Simulation summary

Formula; Symmetry; Functional; Remark; Result
RbAgS; P63/mmc, no. 194; GAM; -; "stiffness matrix element C13 11.47 GPa; stiffness matrix element C33 35.65 GPa; stiffness matrix element C44 12.22 GPa; Poisson's ratio from the Hill-averaged bulk and shear moduli 0.255; polycrystalline longitudinal sound velocity 3.347 km/s; polycrystalline transverse sound velocity 1.920 km/s"
Mg2ZnCu2O5; Imm2; TM; doubtful: the cell isn't fully relaxed; heat of formation -1.5 eV/atom
LaYSn2; Amm2, no. 38; DFT (r2SCAN); -; "electronic density of states near the Fermi level (within about 0.2 eV) 0.630 states/eV per atom; mean Fermi velocity ⟨v_F⟩ 3.859 10⁵ m/s; direction-averaged ω_p 3.094 eV; bulk resistivity × MFP, directional mean 22.40 10⁻¹⁶ Ω m²"
MnPtNi4; Cmmm; WC; -; total magnetic moment per atom 1.0 μB/atom